Simulation summary

| formula | symmetry | functional | theoretical band gap [eV] |
|---|---|---|---|
| TeSeO4 | Cc | DFT-HSE06 | 4.1 |
| BiIn15Te8Se16 | Cm | HSEsol | 1.9 |